The (100) surface of InGa2P3 (C2/m) (11.9 Å film) was studied in hybrid DFT (HSE06), where its surface energy σ equals 0.8 J m⁻².
Sb2STe2 (Cm) was studied in HSE06+D3(BJ), where its theoretical largest energy gap near the Fermi level equals 0.205 eV and its theoretical energy of the lowest unoccupied state relative to the highest occupied state equals 0.205 eV.
A neutral Ir vacancy in BaCaIr2N2 (P-4m2) (24-atom cell) was studied in DFT (r2SCAN), where its near-Fermi-level density of states (DOS, window half-width ≈ 0.4 eV) equals 0.249 states/eV per atom.
BiBa4Li4Sb3 (I4mm) was studied in SevenNet-0 (machine-learned potential), where its GH equals 15.52 GPa, its polycrystalline Young's modulus (Hill) equals 40.27 GPa, its highest Γ-point phonon frequency of the simulation cell equals 272.9 cm^-1, its excess enthalpy over a mechanical mixture of P4/nmm LiBaBi and P4/nmm LiBaSb equals 1.571 meV/atom, its Poisson's ratio (Hill) equals 0.297 and its longitudinal acoustic velocity (polycrystalline average) equals 3.259 km/s.